Simulation summary

1. InAl4Sb2P3 in Cm: r2SCAN+SOC ΔH_mix relative to InAl4Sb5 (Cm) and InAl4P5 (Cm) 50.94 meV/atom